Computed values

Sc2CS in P63/mmc | DFT (r2SCAN) | volumetric mass density 3.62 g/cm^3 | energy relative to competing phases 6 meV per atom | density of states at the Fermi level 0.01 per eV per atom
PdSb5 in P-3m1 | DFT (LDA) | volumetric mass density 7.94 g/cm^3 | density of states at the Fermi level 0.51 per eV per atom
Ca2NNa2 in R-3m | optB86b-vdW | formation energy per atom -0.54 eV/atom
PdTl2 in I4/mcm | DFT (r2SCAN) | formation energy per atom -0.17 eV/atom
Bi2CHf2K2 in I4/mmm | DFT (LDA) | net spin moment 0.00 μ_B/atom
F6InLu in R-3 | HSE06, on the structure from r2SCAN | HSE06 electronic dielectric constant 1.96
KHgScSe3 in Cmcm | hybrid DFT (HSE06) | calculated direct band gap 2.15 eV
BaMoO4 in I41/amd | r2SCAN, of the electrons alone, at long wavelengths | refractive index n 1.729 | optical birefringence 0.115